Hf3Ru2Ni (P4/mmm)
functional: DFT-PBEsol
volume: 16.2 Å^3/atom